First-principles data

With DFT (r2SCAN), we obtain for TiW4Si10 in I4/mmm, tetragonal a Ti 3d projected DOS at the Fermi level (states/eV per Ti atom) of 0.82, a W 5d projected DOS at the Fermi level (states/eV per W atom) of 0.25 and a Si 3p projected DOS at the Fermi level (states/eV per Si atom) of 0.050. Calculations on NiPtTe4 in P2/m, monoclinic with r2SCAN+rVV10 yield a Ni 3d projected DOS at the Fermi level (states/eV per Ni atom) of 0.70, a Pt 5d projected DOS at the Fermi level (states/eV per Pt atom) of 0.25, a Te 5s projected DOS at the Fermi level (states/eV per Te atom) of 0.030 and a Te 5p projected DOS at the Fermi level (states/eV per Te atom) of 0.42. Calculations on Ca3Y2ScTe6 in C2/m, monoclinic with r2SCAN+rVV10 yield a Ca 3d projected DOS at the Fermi level (states/eV per Ca atom) of 0.27, an Y 4d projected DOS at the Fermi level (states/eV per Y atom) of 1.03, a Sc 3d projected DOS at the Fermi level (states/eV per Sc atom) of 1.82, a Te 5s projected DOS at the Fermi level (states/eV per Te atom) of 0.004 and a Te 5p projected DOS at the Fermi level (states/eV per Te atom) of 0.060. Calculations on TaVW6 in P4/mmm with DFT (r2SCAN) yield a Ta 5d projected DOS at the Fermi level (states/eV per Ta atom) of 0.24, a V 3d projected DOS at the Fermi level (states/eV per V atom) of 0.39 and a W 5d projected DOS at the Fermi level (states/eV per W atom) of 0.28. With DFT (r2SCAN), we obtain for Ba2In2Sn3 in C2/m, monoclinic a Ba 5d projected DOS at the Fermi level (states/eV per Ba atom) of 0.40, an In 5s projected DOS at the Fermi level (states/eV per In atom) of 0.089, an In 5p projected DOS at the Fermi level (states/eV per In atom) of 0.22, a Sn 5s projected DOS at the Fermi level (states/eV per Sn atom) of 0.051 and a Sn 5p projected DOS at the Fermi level (states/eV per Sn atom) of 0.35. With DFT (r2SCAN), we obtain for YRhGa in Pnma, orthorhombic an Y 4d projected DOS at the Fermi level (states/eV per Y atom) of 0.60, a Rh 4d projected DOS at the Fermi level (states/eV per Rh atom) of 0.41, a Ga 4s projected DOS at the Fermi level (states/eV per Ga atom) of 0.036 and a Ga 4p projected DOS at the Fermi level (states/eV per Ga atom) of 0.53. With DFT (r2SCAN), we obtain for Ni2ZrSn in Fm-3m a Ni 3d projected DOS at the Fermi level (states/eV per Ni atom) of 0.54, a Zr 4d projected DOS at the Fermi level (states/eV per Zr atom) of 0.57, a Sn 5s projected DOS at the Fermi level (states/eV per Sn atom) of 0.015 and a Sn 5p projected DOS at the Fermi level (states/eV per Sn atom) of 0.22. Calculations on TiNb6In2 in C2/m with DFT (r2SCAN) yield a Ti 3d projected DOS at the Fermi level (states/eV per Ti atom) of 1.06, a Nb 4d projected DOS at the Fermi level (states/eV per Nb atom) of 0.75, an In 5s projected DOS at the Fermi level (states/eV per In atom) of 0.053 and an In 5p projected DOS at the Fermi level (states/eV per In atom) of 0.32. Calculations on MnFeRh4Ga2 in P4/mmm with DFT (r2SCAN) yield a Mn 3d projected DOS at the Fermi level (states/eV per Mn atom) of 0.14, a Fe 3d projected DOS at the Fermi level (states/eV per Fe atom) of 0.099, a Rh 4d projected DOS at the Fermi level (states/eV per Rh atom) of 0.11, a Ga 4s projected DOS at the Fermi level (states/eV per Ga atom) of 0.014 and a Ga 4p projected DOS at the Fermi level (states/eV per Ga atom) of 0.087. With DFT (r2SCAN), we obtain for HfZrCS in P63mc, hexagonal a Hf 5d projected DOS at the Fermi level (states/eV per Hf atom) of 0.23, a Zr 4d projected DOS at the Fermi level (states/eV per Zr atom) of 0.31, a C 2p projected DOS at the Fermi level (states/eV per C atom) of 0.029 and a S 3p projected DOS at the Fermi level (states/eV per S atom) of 0.028. With DFT (r2SCAN), we obtain for Mn3Ni12Sn in P4/mmm, tetragonal a Mn 3d projected DOS at the Fermi level (states/eV per Mn atom) of 0.20, a Ni 3d projected DOS at the Fermi level (states/eV per Ni atom) of 0.54, a Sn 5s projected DOS at the Fermi level (states/eV per Sn atom) of 0.046 and a Sn 5p projected DOS at the Fermi level (states/eV per Sn atom) of 0.25. Calculations on ZrTaAs in I4/mmm, tetragonal with DFT (r2SCAN) yield a Zr 4d projected DOS at the Fermi level (states/eV per Zr atom) of 0.68, a Ta 5d projected DOS at the Fermi level (states/eV per Ta atom) of 0.48, an As 4s projected DOS at the Fermi level (states/eV per As atom) of 0.012 and an As 4p projected DOS at the Fermi level (states/eV per As atom) of 0.078.